PBEsol run on tetragonal Ta₈BP₃ (space group P422, No. 89) finished: formation energy = -0.67 eV atom⁻¹
BLYP run on BaCdBiF (space group P4/nmm) (remark: doubtful: it includes the strain energy of another functional's geometry) finished: formation energy = -1.78 eV atom⁻¹
HSE06 run on monoclinic Rb₂Si₃Te₅ (space group C2/m, No. 12) finished: formation energy = -0.31 eV atom⁻¹
MACE-MPA-0 (machine-learned potential) run on rhombohedral CsErO₂ (space group R3̄m, No. 166) finished: formation energy = -2.78 eV atom⁻¹
SCAN+rVV10 run on tetragonal CsNa₂AsSe₄ (space group I4̄2m, No. 121) finished: formation energy = -0.87 eV atom⁻¹
rev-vdW-DF2 run on trigonal HfPt₄Se₇Te₃ (space group P3m1, No. 156) finished: formation energy = -0.55 eV atom⁻¹
WC run on Zn5CdSiO8 (space group Immm) (remark: doubtful: it includes the strain energy of another functional's geometry) finished: formation energy = -1.55 eV atom⁻¹
MS-PBEl run on stannite Ag₂CoSnS₄ (remark: doubtful: it includes the strain energy of another functional's geometry) finished: formation energy = -0.21 eV atom⁻¹